First-principles data

We ran DFT (r2SCAN) on Mn₂SeSO₈ (Amm2) and found that its hole eff. mass (directional harmonic avg.) is 1.253 m₀, its largest single-site spin moment (m_max) is 4.579 Bohr magnetons and its alloy formation enthalpy from the Cmcm parent compounds MnSO₄ and MnSeO₄ is 6.082 meV per atom.